First-principles data

SrGa₂ [#191] was studied in DFT-LDA, where its lowest zone-centre optic mode frequency (negative when imaginary) equals 76.49 cm⁻¹.